At the hybrid DFT (HSE06) level, GaAl2EuSi (space group No. 107) shows an elastic stiffness coefficient c13 of 58.82 GPa, an elastic stiffness coefficient c33 of 91.62 GPa, an elastic stiffness coefficient c44 of 28.77 GPa, a largest atomic spin magnetic moment of 6.981 Bohr magnetons, a Poisson's ratio νH in the Hill approximation of 0.380 and a vL (polycrystal) of 4.102 km/s.

According to rVV10, SbAlSe3 (space group No. 160) has an elastic stiffness coefficient c13 of 20.46 GPa, an elastic stiffness coefficient c33 of 46.73 GPa, an elastic stiffness coefficient c44 of 10.78 GPa and a Poisson's ratio νH in the Hill approximation of 0.350.

At the WC level, HgNaCsSe2 (space group No. 119) shows an elastic stiffness coefficient c13 of 12.66 GPa, an elastic stiffness coefficient c33 of 28.45 GPa, an elastic stiffness coefficient c44 of 9.62 GPa, a Poisson's ratio νH in the Hill approximation of 0.263, a vL (polycrystal) of 2.553 km/s and a speed of sound (shear waves, polycrystal) of 1.449 km/s.

At the DFT (PBEsol) level, RbMg4P2As (space group P4/mmm) shows an elastic stiffness coefficient c13 of 9.25 GPa, an elastic stiffness coefficient c33 of 42.09 GPa, an elastic stiffness coefficient c44 of 4.31 GPa and a Poisson's ratio νH in the Hill approximation of 0.285.

At the DFT (PBEsol) level, Be2LiNaAs2 (space group No. 164) shows an elastic stiffness coefficient c13 of 14.08 GPa, an elastic stiffness coefficient c33 of 45.02 GPa, an elastic stiffness coefficient c44 of 20.47 GPa, a Poisson's ratio νH in the Hill approximation of 0.198, a vL (polycrystal) of 5.449 km/s and a speed of sound (shear waves, polycrystal) of 3.343 km/s.

At the rVV10 level, CaAgSCl (space group R-3m) shows an elastic stiffness coefficient c13 of 25.03 GPa, an elastic stiffness coefficient c33 of 36.11 GPa, an elastic stiffness coefficient c44 of 18.51 GPa, a Poisson's ratio νH in the Hill approximation of 0.293, a vL (polycrystal) of 3.935 km/s and a speed of sound (shear waves, polycrystal) of 2.130 km/s.

At the DFT (PBEsol) level, Al3GaIn2Sb6 (space group No. 157) shows an elastic stiffness coefficient c13 of 25.06 GPa, an elastic stiffness coefficient c33 of 101.5 GPa, an elastic stiffness coefficient c44 of 20.62 GPa, a Poisson's ratio νH in the Hill approximation of 0.279, a theoretical Vickers hardness (Hv, empirical model) of 3.886 GPa and a vL (polycrystal) of 4.095 km/s.

According to HSE12, TiTlAuAg2Se4 (space group No. 111) has an elastic stiffness coefficient c13 of 25.67 GPa, an elastic stiffness coefficient c33 of 53.61 GPa, an elastic stiffness coefficient c44 of 4.06 GPa, a Poisson's ratio νH in the Hill approximation of 0.426, a vL (polycrystal) of 2.554 km/s and a speed of sound (shear waves, polycrystal) of 0.917 km/s.

At the DFT (PBEsol) level, Sc2HfAu (space group P4/mmm) shows an elastic stiffness coefficient c13 of 83.98 GPa, an elastic stiffness coefficient c33 of 91.31 GPa, an elastic stiffness coefficient c44 of 62.79 GPa, a Poisson's ratio νH in the Hill approximation of 0.329, a vL (polycrystal) of 3.828 km/s and a speed of sound (shear waves, polycrystal) of 1.933 km/s.

At the DFT (PBEsol) level, Sr3Sc2O6 (space group I4/mmm) shows an elastic stiffness coefficient c13 of 64.78 GPa, an elastic stiffness coefficient c33 of 184.8 GPa, an elastic stiffness coefficient c44 of 48.08 GPa, a Poisson's ratio νH in the Hill approximation of 0.296, a vL (polycrystal) of 6.293 km/s and a speed of sound (shear waves, polycrystal) of 3.385 km/s.

According to DFT (PBEsol), CoYF6 (space group No. 148) has an elastic stiffness coefficient c13 of 5.15 GPa, an elastic stiffness coefficient c33 of 47.87 GPa, an elastic stiffness coefficient c44 of 18.08 GPa, a largest atomic spin magnetic moment of 3.109 Bohr magnetons, a Poisson's ratio νH in the Hill approximation of -0.164 and a vL (polycrystal) of 2.913 km/s.

According to DFT (PBEsol), Y2SiSe (space group No. 123) has an elastic stiffness coefficient c13 of 20.41 GPa, an elastic stiffness coefficient c33 of 204.2 GPa, an elastic stiffness coefficient c44 of 34.54 GPa, a ħω_p (directional average) of 3.096 eV, a ħω_p,ab of 3.051 eV and an ωp ∥ c of 3.185 eV.